| Formula | Space group | System | Theory | Result |
|---|---|---|---|---|
| wurtzite InSb | P63mc | (10-10) surface, 4.0 Å film | DFT-PBEsol | γ<sub>surf</sub> 0.4 J m-2 |
| As<sub>2</sub>K<sub>2</sub>Pd | No. 63 | (100) facet, 13.2 Å thin film | DFT-r2SCAN | ionization potential (IP) 2.6 eV |